DFT results

According to r2SCAN+U, Ca2NiO4 (calcium nickel oxide) (I4/mmm, No. 139) has a resistivity times mean free path along worst axis of 26.4 ×10⁻¹⁶ Ω m² and a spin polarisation of current of 100 %.

At the r2SCAN meta-GGA level, AgPuMo2O8 (silver plutonium molybdenum oxide) (I-4, No. 82) shows a nearest neighbours (Mo–O) of 1.78 Å, a nearest neighbours (Pu–O) of 2.43 Å and a nearest neighbours (Ag–O) of 2.51 Å.

At the r2SCAN+U+rVV10 level, Cu2CoF8 (P-1) shows an electrons per atom (filled shells, Cu 3d) of 8.9, a band centre from the valence band top (filled shells, Cu 3d) of -4.36 eV, an electrons per atom (filled shells, Co 3d) of 6.6, a band centre from the valence band top (filled shells, Co 3d) of -5.30 eV, an electrons per atom (filled shells, F 2p) of 5.6 and a band centre from the valence band top (filled shells, F 2p) of -3.25 eV.

According to r2SCAN meta-GGA, FeCoRhIr intermetallic (Pmmm, No. 47) has an elastic constant (C44) of 139 GPa, an elastic constant (C55) of 161 GPa and an elastic constant (C66) of 165 GPa.

At the r2SCAN meta-GGA level, HfAt2O7 (Cmcm, No. 63) shows an electron density of states mass of 2.4 m_e, an effective density of conduction states at 300 K of 9.3e+19 per cm³, a distance to the next conduction band of 0.24 eV, a hole mass of 0.85 m_e, a hole density of states mass of 2.1 m_e and an effective density of valence states at 300 K of 7.9e+19 per cm³.

At the r2SCAN meta-GGA level, Ba2RhAg intermetallic (P2_1/m, No. 11) shows an elastic constant (C46) of -0.5 GPa.

According to r2SCAN meta-GGA, Eu5Zr3S12 (europium zirconium sulfide) (P-62m, No. 189) has a formation energy of -2.1 eV/atom.

According to r2SCAN+rVV10, C12H12Br2CuN2O3 (P-1, No. 2) has a field gradient Vzz (Cu) of -3.35 ×10²¹ V/m², a field gradient's asymmetry (Cu) of 0.78, a quadrupole coupling size (Cu) of 17.8 MHz and a highest NQR line (Cu) of 9.78 MHz.

At the r2SCAN+rVV10 level, AcSbS (P4/nmm, No. 129) shows a permittivity at 633 nm (ε1) of -0.26 and a permittivity at 633 nm (ε2) of 3.2.

According to r2SCAN meta-GGA, HfZrNiAs (hafnium zirconium nickel arsenide) (P2_1/m, No. 11) has a quadrupole coupling size (Zr) of 10.3 MHz, a highest NQR line (Zr) of 3.07 MHz, a field gradient Vzz (Ni) of -4.28 ×10²¹ V/m², a field gradient's asymmetry (Ni) of 0.15, a quadrupole coupling size (Ni) of 16.8 MHz and a highest NQR line (Ni) of 8.41 MHz.

According to r2SCAN meta-GGA, Sr2Mg6Zn3 intermetallic (P-62m, No. 189) has a permittivity at 633 nm (ε1) of -15 and a permittivity at 633 nm (ε2) of 6.3.

According to r2SCAN+rVV10, MgIn2I6 (magnesium indium iodide) (R3, No. 146) has a field gradient Vzz (Mg) of 0.029 ×10²¹ V/m², a field gradient's asymmetry (Mg) of 0.00, a quadrupole coupling size (Mg) of 0.137 MHz and a highest NQR line (Mg) of 0.041 MHz.